DFT results

Formula  Symmetry  System  Method  Remark  Result
HfZrN  Cmmm, no. 65  (100) in-plane biaxial strain of -2.4%, no out-of-plane cell relaxation  PBE  -  electronic DOS g(E_F) 0.459 states/eV per atom; mean biaxial stress (tension positive) -12.43 GPa
WTiO4  Cmmm, no. 65  biaxially strained by -2% in the (010) plane  PBE  -  electronic DOS g(E_F) 0.595 states/eV per atom; mean biaxial stress (tension positive) -13.56 GPa
Sr2RuSnO6  I4/m, no. 87  -  PBEsol  -  electronic DOS g(E_F) 0.634 states/eV per atom; DOS spin polarization near E_F -100 %; largest atomic spin magnetic moment 1.376 μ_B
BaSnO2Se  P4/mmm, no. 123  keeping the BaSnO2S lattice  PBE  -  electronic DOS g(E_F) 0.149 states/eV per atom
Mg2HfNbO6  P4/mmm  -  PBE  -  electronic DOS g(E_F) 0.239 states/eV per atom
C15 NaAu2  -  biaxially strained by -1% in the (001) plane  LDA  -  electronic DOS g(E_F) 0.222 states/eV per atom; E_strained − E_unstrained 1.476 meV/atom; mean biaxial stress (tension positive) -1.218 GPa
vanadium(III) nitride  P4/nmm, no. 129  -  WC  -  electronic DOS g(E_F) 0.774 states/eV per atom; Fermi-surface average of v_F 4.513 10⁵ m/s
hexagonal Ag2O  P-3m1  -  LDA  -  electronic DOS g(E_F) 0.686 states/eV per atom; Fermi-surface average of v_F 3.643 10⁵ m/s
rock salt tantalum(IV) carbide  Fm-3m, no. 225  -  PBEsol  -  electronic DOS g(E_F) 0.315 states/eV per atom; Fermi-surface average of v_F 9.829 10⁵ m/s
WC-type niobium(III) nitride  -  -  LDA  -  electronic DOS g(E_F) 0.118 states/eV per atom
TiMo  Pm-3m, no. 221  -  PBEsol  -  electronic DOS g(E_F) 1.808 states/eV per atom; Fermi-surface average of v_F 4.276 10⁵ m/s; energy difference ΔE with respect to the Cmmm phase 42.24 meV/atom
TiMoSe2S2  P-6m2, no. 187  -  PBE+D3(BJ)  -  electronic DOS g(E_F) 0.226 states/eV per atom
PdAg2  Immm  at 3 GPa  PBE  -  electronic DOS g(E_F) 0.296 states/eV per atom; Fermi-surface average of v_F 10.10 10⁵ m/s
TaSnSe4  P2/m, no. 10  under uniaxial strain of +1.5% in the [001] direction  LDA  -  electronic DOS g(E_F) 0.506 states/eV per atom; uniaxial stress (+ tensile, − compressive) 1.389 GPa
Bi2SbS3  P-3m1, no. 164  at 2 GPa  LDA  doubtful  electronic DOS g(E_F) 0.497 states/eV per atom
La2TiFeO6  P4/mmm, no. 123  at 5 GPa  rVV10  -  electronic DOS g(E_F) 0.258 states/eV per atom; DOS spin polarization near E_F -69.03 %